Calculations on AgAuNi<sub>8</sub>Sn<sub>2</sub> (P3m1) with r2SCAN meta-GGA yield a computed E<sub>gap</sub> of 0.00 eV.

With DFT (PBEsol), we obtain for P<sub>3</sub>SSc<sub>4</sub> (Cmmm) (biaxially strained by -1.6% in the (100) plane) a computed E<sub>gap</sub> of 0.00 eV.